{"compound": "hexagonal TlLuTe2", "space_group": "P63/mmc", "method": "HSE06 hybrid DFT", "formation energy [eV per atom]": -1.17}
{"compound": "tetragonal Ti4CoRh", "space_group": "P4/mmm", "method": "MACE-MPA-0 (machine-learned potential)", "formation energy [eV per atom]": -0.45}
{"compound": "tetragonal Sc5RhAg4", "space_group": "P4/mmm", "method": "PET-OMAD-S (machine-learned potential)", "formation energy [eV per atom]": -0.44}
{"compound": "trigonal ordered Hf0.5Zr0.5SiC2", "space_group": "P3m1", "method": "r2SCAN meta-GGA", "formation energy [eV per atom]": -0.21}
{"compound": "HgCd4S3Se2", "space_group": "Imm2", "method": "MS-PBEl", "remark": "doubtful: it includes the strain energy of another functional's geometry", "formation energy [eV per atom]": -0.48}
{"compound": "trigonal Ti2SiMoC4", "space_group": "P3m1", "method": "OFR2", "remark": "doubtful: it includes the strain energy of another functional's geometry", "formation energy [eV per atom]": -0.08}
{"compound": "orthorhombic Sc3InAl2N6", "space_group": "Amm2", "method": "PET-MAD-S 1.6 (machine-learned potential)", "formation energy [eV per atom]": -1.47}
{"compound": "rhombohedral barium bismuthate", "method": "MACE-MPA-0 (machine-learned potential)", "formation energy [eV per atom]": -1.98}
{"compound": "rhombohedral YNiAl4Ga2", "space_group": "R-3m", "method": "HSE06 hybrid DFT", "formation energy [eV per atom]": -0.40}
{"compound": "Hf6WSi", "space_group": "Pm-3", "method": "PET-OMAD-S (machine-learned potential)", "formation energy [eV per atom]": -0.09}
{"compound": "triclinic C11H20As2O3", "space_group": "P1", "method": "rVV10", "formation energy [eV per atom]": -0.26}
{"compound": "tetragonal AuAlSnSe4", "space_group": "I-4", "method": "HSE06 hybrid DFT", "formation energy [eV per atom]": -0.53}